We ran r²SCAN on cassiterite (SnO2) and found that its interatomic separation r(O-Sn) for the 3 Sn atoms closest to O is 2.07 Å, its O–Sn stretching force constant for the 3 nearest Sn neighbors is 7.8 eV/Å², its nearest-neighbor O–O distance is 2.62 Å and its O–O stretching force constant for the nearest O neighbor is 4.7 eV/Å².